DFT results

4H-SiC, Mg atom occupying a Si lattice site next to a Mg atom occupying a Si lattice site (Mg_Si–Mg_Si), 4H polytype, charge +1, spin 5/2, on the hexagonal site of Si and the quasi-cubic site of Si, about Cs symmetry, nucleus: C with 3 Si at 1.86 Å and 1 Mg at 2.13 Å, 3.48 Å from the atom with the most spin, mean of 2 alike by HSE06 → principal ¹³C hyperfine value (smallest in size) -1.11 MHz, principal ¹³C hyperfine value (middle in size) -1.24 MHz, principal ¹³C hyperfine value (largest in size) 27.1 MHz, core-polarization part of the isotropic ¹³C hyperfine coupling -11.2 MHz